Computed values

Calculations on interstitial H near the GeO2/Ge(110) interface (0.9 Å into the amorphous GeO2 from interface 2, bonded to 1 O at charge +1, bonded to 1 O at charge -1) with HISS (remark: one site in one model; a metastable level in HSE06; the H stays a proton, with its electrons on the stack's own atoms; the same calculation in HSE06 missed its lab check) yield a thermodynamic charge-state transition energy (+1/0) from the top of the germanium valence band of 0.92 eV.
Calculations on a Ge vacancy near the interface of HfO2 on Ge(001) (7.5 Å into the Ge from interface 1, the upper (001) face of Ge against HfO2, at a site bonded to 4 Ge) with r2SCAN meta-GGA (remark: one site in one model; a nearby site is lower; a lower state of another sort isn't counted; not converged with the cell's size; the same calculation in HSE06 missed its lab check) yield a thermodynamic charge-state transition energy (0/-1) from the top of the germanium valence band of 0.00 eV.
Calculations on V_O near the SiO2/Ge(001) interface (0.7 Å into the amorphous SiO2 from interface 2, at a site bonded to 1 Ge + 1 Si) with HSE06 hybrid DFT (remark: one site in one model; one charge is only metastable; this method missed its lab check) yield a thermodynamic charge-state transition energy (+2/+1) from the top of the germanium valence band of -0.31 eV, a depth of the (+2/+1) transition level below the Ge conduction band edge of 0.97 eV, a defect level (+2/+1) above E_V of a-SiO2 of 3.44 eV, a (+2/+1) charge transition level below the CBM of amorphous SiO2 of 4.03 eV, a thermodynamic charge-state transition energy (+2/0) from the top of the germanium valence band of -0.98 eV and a depth of the (+2/0) transition level below the Ge conduction band edge of 1.65 eV.